First-principles data

MgVO₃ (Cmcm), indium dopant on a magnesium site, 1 in 6; hybrid DFT (HSE06); computed widest gap near the Fermi level 2.272 eV; computed gap between filled and empty levels 0.953 eV; net spin moment of the cell 7 μB; largest spin moment on one atom 0.936 μB
La₃Mn₂N₅(100) slab (Immm), 3.6 Å film; DFT (PBEsol) (remark: not the ground state); net moment 0.79 μB per atom